Computed values

Q: What does harmonic transition-state theory on rev-vdW-DF2 give for the reaction Co(acac)2* → Co(CH3C(O)CHC(CH2)O)(acac)* + H* on Co/Si-terminated CoSi(100) precovered with 3.8 I per nm² (1.56 nm² cell, acac: acetylacetonate) (remark: this method missed its lab check on clean surfaces' barriers; a pose with a barely broken bond is lower; an adsorbed state may be short-lived; the barrier may be too high, as the path starts above the reactants' lowest state; the search may have missed a lower arrangement of the layer; may be too fast, as any rise to the separated fragments isn't counted)?
A: The log10(k1/s⁻¹), forward step, T = 200 °C is 0.1, the log10(k1/s⁻¹), forward step, T = 300 °C is 2.2 and the log10(k1/s⁻¹), forward step, T = 400 °C is 3.6.

Task: estimate the rev-vdW-DF2 on r2SCAN+rVV10 geometries result for one Ar atom on free-standing graphene with a four-atom hole (one C and its three neighbours) (remark: r2SCAN+rVV10 missed its lab check on the few such cases measured; assumes that the spin changes freely; partly strain, at r2SCAN+rVV10's lattice constant).
Answer: activation energy for permeation from the physisorbed state 5.17 eV

Task: estimate the DD-PBE0 on HSE06 geometries result for a complex of substitutional N on the O site and substitutional Zn on the Al site in α-Al₂O₃ in R3̄c, No. 167 (charge +1, spin 1/2, about C1 symmetry, nucleus: Al with 6 O at 1.83 to 1.99 Å, 2.87 Å from the atom with the most spin) (remark: this charge is never the stable one).
Answer: aluminum-27 nuclear quadrupole coupling eQV_zz/h 5.25 MHz and N↑ − N↓ in the atom's Voronoi cell 0.007 electrons

Q: What does ωB97X-D3(BJ) give for gaseous LaCp2Br⁻ (doublet, anion of: bromobis(cyclopentadienyl)lanthanum)?
A: The La partial atomic charge (Hirshfeld) is 0.29 e, the Hirshfeld (stockholder) charge per cyclopentadienyl fragment is -0.43 e, the Br partial atomic charge (Hirshfeld) is -0.43 e, the net Hirshfeld spin population at the La site is 0.75, the lowest Hirshfeld spin population on one cyclopentadienyl ligand is 0.11 and the highest Hirshfeld spin population on one cyclopentadienyl ligand is 0.12.

Task: estimate the r2SCAN+rVV10 result for H in an interstitial position in AlGaSb₂ in P4̄m2, No. 115 (ordered alloy).
Answer: Bader charge on H for defect charge state q = +1 -0.38 e and Bader charge on H for defect charge state q = -1 -0.83 e

Task: estimate the HSE result for Ga on Al's site next to interstitial H in wurtzite AlN in P63mc (charge 0, spin 1/2, about Cs symmetry, nucleus: Al with 4 N at 1.88 to 1.90 Å, 3.97 Å from the atom with the most spin, mean of 2 alike) (remark: this charge is never the stable one; the isotropic part lacks core polarization).
Answer: isotropic hyperfine parameter a for ²⁷Al 24.2 MHz and b(²⁷Al) = (A∥ − A_iso)/2 2.64 MHz

Task: estimate the r²SCAN result for Ar at the symmetric [12̄10] tilt grain boundary with (101̄2) boundary plane in hcp Ru (one solute per 0.69 nm² of boundary area) (remark: this method missed its lab check).
Answer: energy change on moving the solute from a substitutional site in bulk Ru to the most stable segregation site -1.56 eV

Q: What does r²SCAN give for the recoil ejection of HfCl from the surface of rearranged form of bare monoclinic HfO2(001), then modified (added HCl: 2.8 per nm²) (HfCl launched as a whole along the outward normal, its Hf having 5 bonds to surface O and lying 2.05 Å below the outermost atom, 1.06 nm² surface cell, T = 0 K)?
A: The average Hf-O bond length to the surface before the kick is 2.12 angstrom, the Hf–Cl distance inside the group before the recoil kick is 2.44 angstrom, the initial net Bader charge of the group is 1.89 e, the q(Hf) of the kicked atom (Bader partitioning, before recoil) is 2.55 e and the average Bader charge on the bonded O neighbours prior to recoil is -1.29 e.